## (101) face of α-cristobalite (SiO₂) bearing 4.9 single silanols (≡Si–OH) per square nanometre, reaction O-SiH3* + MeOH → O-SiH2(OMe)* + H2 (co-reactant's ligand exchange; following O-H* + SiH3(NiPr2) → O-SiH3* + HNiPr2; the grafted Si is bonded to one O of the surface), lateral cell size 1.63 nm²
transition-state theory on r²SCAN+rVV10 results
remark: this method missed its lab check on barriers; a higher saddle may lie on the way
log10 of the rate constant of crossing the barrier in s⁻¹ (from the adsorbed state, 300 °C): -0.4
log10 of the rate constant of crossing the barrier in s⁻¹ (from the adsorbed state, 400 °C): 1.2